formula & symmetry & system & theory & density of states within about 0.2 eV of the Fermi level [states/eV per atom] \\
\hline
PtNiGeSi & P21/m & (010) surface, 7.2 Å film & r2SCAN & 0.525 \\